Computed values

Q: What does HSE06 ΔSCF on r2SCAN+rVV10 geometries give for a C atom (in C4H13MoN2O; bonded to 3 H and N; one of 4 alike) of the adsorbed product of the step O-Mo(NMe2)3* + H2O → O-Mo(NMe2)2(OH)* + HNMe2 (earlier: Mo(NMe2)4 binds at O-H and loses NMe2 as HNMe2) on hydroxylated α-cristobalite SiO₂(101) (single silanols, 4.9 OH/nm²) (coverage 0.61 × 10¹⁴ cm⁻²) (remark: not checked against measurements; not fully relaxed in its magnetic state; the product may have lower forms)?
A: The core-level C 1s binding-energy shift (relative to C bonded to 3 H and N in gaseous Mo(NMe2)4) is 0.42 eV.

Q: What does r2SCAN ΔSCF on r2SCAN+rVV10 geometries give for a C atom (bonded to O and 2 C) of intact adsorbed hexafluoroacetylacetone (enol) on fluorinated monoclinic HfO₂(001) surface with 7.6 bridging F atoms per nm² (coverage 0.95 × 10¹⁴ cm⁻²) (remark: not checked against measurements; one of several forms of this termination; the surface is metastable, as it has a lower form; at best metastable, as a reacted form is lower)?
A: The core-level C 1s binding-energy shift (relative to C bonded to O and 2 C in gaseous Hhfac, 1.23, 1.43 and 1.54 Å from its heavy neighbours) is -2.14 eV, the initial-state part of the C 1s shift (relative to C bonded to O and 2 C in gaseous Hhfac, 1.23, 1.43 and 1.54 Å from its heavy neighbours) is -0.86 eV and the final-state (screening) part of the C 1s shift (relative to C bonded to O and 2 C in gaseous Hhfac, 1.23, 1.43 and 1.54 Å from its heavy neighbours) is -1.28 eV.

Task: estimate the r2SCAN ΔSCF on r2SCAN+rVV10 geometries result for a C atom (in C7H11NZr; bonded to 3 H and N; one of 2 alike) of the adsorbed product of the step O-H* + O-Zr(C5H5)(NMe2)2* → (O)2Zr(C5H5)(NMe2)* + HNMe2 (earlier: ZrCp(NMe2)3 binds at O-H and loses NMe2 as HNMe2) on surface-hydroxylated (0001) α-Al₂O₃ (areal density of bridging OH = 15.3 nm⁻²) (coverage 0.73 × 10¹⁴ cm⁻²) (remark: not checked against measurements; the product may have lower forms).
Answer: core-level C 1s binding-energy shift (relative to C bonded to 3 H and N in gaseous ZrCp(NMe2)3) -1.35 eV, initial-state part of the C 1s shift (relative to C bonded to 3 H and N in gaseous ZrCp(NMe2)3) -0.62 eV and final-state (screening) part of the C 1s shift (relative to C bonded to 3 H and N in gaseous ZrCp(NMe2)3) -0.73 eV